{"formula": "alpha-quartz silica", "case": "boron at an interstitial site, charge +3, C2 symmetry, local vibrational mode: the 4th highest of 4, in a phonon gap", "xc": "r²SCAN", "remark": "may lie within the host's longitudinal optical band", "angle of the motion from the c axis (for the defect's B) [degrees]": 64}
{"formula": "wurtzite gallium nitride", "case": "germanium incorporated on the gallium sublattice complexed with interstitial nitrogen, charge 0, Cs symmetry, local vibrational mode: the 4th highest of 5, in a phonon gap", "xc": "r²SCAN", "angle of the motion from the c axis (for the defect's N) [degrees]": 65}
{"formula": "β-silicon nitride", "case": "carbon incorporated on the nitrogen sublattice complexed with carbon incorporated on the silicon sublattice, charge +1, C1 symmetry, local vibrational mode: the 4th highest of 4, in a phonon gap", "xc": "r²SCAN", "remark": "the structure may be metastable in r2SCAN; may lie within the host's longitudinal optical band", "angle of the motion from the c axis (for the defect's C nearest to N) [degrees]": 64}
{"formula": "alpha-Al2O3", "sg": "R-3c", "case": "C on Al's site next to interstitial O, charge +1, C1 symmetry, local vibrational mode: the 4th highest of 4", "xc": "r²SCAN", "angle of the motion from the c axis (for the defect's O) [degrees]": 72}